compound, case, theory, remark, transition level above valence band of amorphous Si3N4 (0/-1) [eV]
interstitial Cl near the interface of SiO2 on Si3N4, "2.5 Å into the amorphous SiO2 from interface 2, bonded to 1 N at charge +1, bonded to 1 Si at charge -1", DFT-r2SCAN, one site in one model; the same calculation in HSE06 missed its lab check, 0.62